DFT results

The point defect Va$_\text{B}$ (q = 0) in wurtzite BP (P6$_3$mc) (36 atoms per supercell) was studied in PBEsol (remark: doubtful), where its cell spin magnetic moment equals 0.259 μ_B and its maximum atom-resolved spin moment equals 0.043 μ_B.
Within PBEsol, the point defect P$_\text{O}$ (3-fold site) in Y$_2$ScAlO$_6$ (C2/m) (site fraction 1/36) is found to have a cell spin magnetic moment of 1 μ_B and a maximum atom-resolved spin moment of 0.357 μ_B.
The point defect Zn$_\text{In}$ in CaInCl$_3$ (Cmcm) (site fraction 1/6) was studied in r2SCAN, where its cell spin magnetic moment equals 1 μ_B and its maximum atom-resolved spin moment equals 0.390 μ_B.
Within PBEsol, the point defect Mn$_\text{V}$ in InVO$_4$-V (site fraction 1/4) is found to have a cell spin magnetic moment of 1.998 μ_B and a maximum atom-resolved spin moment of 1.849 μ_B.
Within r2SCAN, the point defect Va$_\text{H}$ (q = 0) (14-fold site) in Sr$_7$H$_{12}$Br$_2$ (P$\bar{6}$) (63 atoms per supercell) is found to have a cell spin magnetic moment of 1 μ_B and a maximum atom-resolved spin moment of 0.028 μ_B.
The point defect Va$_\text{K}$ (q = 0) in KAt (Fm$\bar{3}$m) (32 atoms per supercell) was studied in PBEsol (remark: doubtful), where its cell spin magnetic moment equals 0.233 μ_B and its maximum atom-resolved spin moment equals 0.025 μ_B.
The point defect Va$_\text{Co}$ (q = 0) in Sc$_6$RuCo (I4/mmm) (32 atoms per supercell) was studied in PBEsol (remark: doubtful), where its cell spin magnetic moment equals 1.173 μ_B.
Within r2SCAN, the point defect Va$_\text{Cl}$ (q = 0) in Mn$_2$SCl$_2$ (C2/m) (30 atoms per supercell) (remark: doubtful) is found to have a cell spin magnetic moment of 0.279 μ_B and a maximum atom-resolved spin moment of 4.442 μ_B.